HSE06 ΔSCF on r2SCAN geometries predicts that Lu on Hf's site next to Nb on Hf's site in monoclinic HfO2 [P21/c] (charge 0, atom: Lu with 7 O at 2.13 to 2.31 Å, part of the defect) (remark: such values missed their lab check, which had only other elements) has a Lu 4d core-level binding energy shift relative to substitutional Lu on the Hf site in charge state -1 of 0.33 eV.